First-principles data

[HSE06-D3(BJ)//r²SCAN+rVV10] α-cristobalite SiO2(101) surface with 4.9 single silanols/nm², etch step (*O)3Si(OCH3) + HF(g) + H2O(g) → (*O)3SiF + CH3OH(g) + H2O(g) (HF replacing OCH3, with H2O as the proton's relay), supercell cross-section 1.63 nm² (remark: not checked against measurements): energy of co-adsorption of both molecules prior to reaction (exothermic negative) = -1.37 eV, ΔE (separated reactants → separated products) = -0.16 eV, E(separated products) − E(separated reactants) at the best site found = -0.25 eV, reaction energy from separated reactants to adsorbed products = -1.17 eV, E(both gaseous products desorbed) − E(both adsorbed) = 1.01 eV
[r²SCAN+rVV10] dimer-reconstructed Si(100)-(2×1) surface with each dimer atom capped by one H, etch step (*Si)2(*SiH)GeF + HF(g) + H2O(g) → (*Si)2GeF2 + *SiH2 + H2O(g) (HF breaking the Ge-Si dimer bond, with H2O as the proton's relay; Ge in place of the reacting Si atom), 1.18 nm^2 surface supercell (remark: not checked against measurements): E_ads of both molecules together before reaction (negative if bound) = -0.97 eV, ΔE_rxn (separated reactants → separated products) = -0.73 eV, reaction energy from the separated reactants to the adsorbed products, before desorption = -1.06 eV, desorption energy (E_des) of the gas-phase product = 0.33 eV